Calculated properties

Q: What does ωB97X-D3(BJ) give for an intermediate of the gas-phase ligand exchange Nb(CH3O)5 + AlCl3 → Nb(CH3O)4Cl + Al(CH3O)Cl2 (singlet, with both the old and the new bonds)?
A: The r_Al–O (bond formed during the reaction) is 1.78 Å and the Mayer bond order of the Al–O bond formed in the reaction is 0.76.